DFT results

| formula | space group | case | theory | remark | result |
|---|---|---|---|---|---|
| CaPd4P2 | P4_2/mnm | - | HSE06 | doubtful: it relaxed to a cell whose proportions differ from the given one's by over 8% | DOS within ~0.4 eV of E_F 0.390 states/eV per atom |
| BaSrAgB2S6 | Cm | - | HSE06 | doubtful: it includes the strain energy of another functional's geometry | mixing energy relative to Ba2AgB2S6 and Sr2AgB2S6 in the C2/m structure 1.948 meV atom⁻¹ |
| RbPtO6I | P312 | neutral interstitial O (O(i)), 27 atoms per supercell | HSE06 | - | largest displacement magnitude among host-lattice atoms 0.759 Å |
| Ba2MgAg2 | P4/mbm | neutral Ag vacancy (VAg), 30-atom host supercell, chemical potentials taken from the elemental phases | r2SCAN | - | formation enthalpy 0.45 eV |
| XA-type Fe2CoSi(110) surface | - | t_film = 5.9 Å | BEEF-vdW | - | work function Φ 5.01 eV |
| D019 Ti3In | - | As replacing In (AsIn), 16.7% As doping | rSCAN | - | DOS within ~0.4 eV of E_F 1.060 states/eV per atom |
| CdZn4S4Se(100) surface | I-4m2 | t_film = 7.8 Å | HISS | - | computed E_g^dir 3.498 eV |
| TaW(110) surface | Fd-3m | t_film = 6.8 Å | r2SCAN | - | DOS within ~0.2 eV of E_F 0.874 states/eV per atom |
| ZnPbTi4N2 | P-6m2 | O replacing N (ON), 25% O doping | LDA (VWN) | - | DOS within ~0.4 eV of E_F 0.626 states/eV per atom |
| Hf4GaC2Se | P-6m2 | neutral C vacancy, 32-atom cell, from the pure elements | HSE06 | doubtful: it includes the strain energy of another functional's geometry | formation enthalpy 3.59 eV |
| VCo7 | Fm-3m | neutral antisite vanadium on the Co sublattice (next to 12 Co), 32-atom supercell, Co-rich conditions | r2SCAN | doubtful | formation enthalpy -0.29 eV |
| Ga2AsSb | Pmn21 | (110) surface, 8.1 Å film | LDA | - | VBM depth below vacuum 4.81 eV |
| Sc6InGa5 | Immm | neutral antisite Sc on the Ga sublattice (ScGa) (site 1 of 3), 24 atoms per supercell | HISS | - | DOS within ~0.4 eV of E_F 0.544 states/eV per atom |
| Ca8As5S | I-4 | Sn replacing As (SnAs) (site 2 of 2), 1-in-10 replacement | r2SCAN | - | substitutional energy 1.71 eV |
| FePt4(100) surface | I4/m | t_film = 6.1 Å | PBEsol | - | DOS within ~0.2 eV of E_F 1.099 states/eV per atom; spin polarization P close to the Fermi level 5.07 %; largest single-site spin moment (m_max) 3.301 μ_B |
| Sc6Ru5Sn(001) surface | Immm | t_film = 13.5 Å | PBEsol | - | specific surface energy 2.21 J/m2 |
| Cs2PtF6 | P-3m1 | - | LDA | - | volume per atom 16.7 Å³/atom |
| Ti4Ru2NiAl9 | P4mm | neutral Ti vacancy (site 4 of 4), 32-atom cell, from the pure elements | r2SCAN | - | formation enthalpy 1.97 eV |
| Mg2TeCl2 | R-3m | Sb replacing Te (SbTe), 7.69% Sb doping | r²SCAN+D3(BJ) | - | unit cell dimension a 3.895 Å; c-axis lattice parameter 27.34 Å; average bond length at the dopant site (6 nearest neighbors) 2.838 Å; atomic volume change ΔΩ/Ω_0 -0.256 % |
| MnCo5Ni2 | P4/mmm | neutral Co vacancy (VCo) (next to 8 Co and 4 Ni), 32 atoms per supercell | EV93 | - | DOS within ~0.4 eV of E_F 1.086 states/eV per atom; spin polarization P close to the Fermi level -59.16 %; total magnetic moment per cell 51.05 μ_B; largest single-site spin moment (m_max) 3.303 μ_B |
| YCuW2O8 | P2/c | Ti substituting for Y, 1 in 4 | r2SCAN | - | unit cell dimension a 4.971 Å; b-axis lattice constant 5.837 Å; c-axis lattice parameter 10.78 Å; average bond length at the dopant site (6 nearest neighbors) 2.080 Å; atomic volume change ΔΩ/Ω_0 -2.767 % |
| La2Au3GaAl4 | P-4m2 | neutral antisite Al on the La sublattice (AlLa), 30-atom host supercell, chemical potentials taken from the elemental phases | r²SCAN+SOC | doubtful: it includes the strain energy of another functional's geometry | formation enthalpy 3.85 eV |
| KAuCl4 | P2_1/c | Mg replacing Au (MgAu) (site 1 of 2), 1-in-4 replacement | PBEsol | - | total magnetic moment per cell 1 μ_B; largest single-site spin moment (m_max) 0.406 μ_B |
| LiNbO3-type ZnGeO3 | R3c | Hg replacing Zn (HgZn), 1-in-14 replacement | r²SCAN+D3(BJ)-ATM | - | computed largest energy gap near the Fermi level 2.330 eV; computed energy separation between the highest filled and lowest empty states 2.330 eV |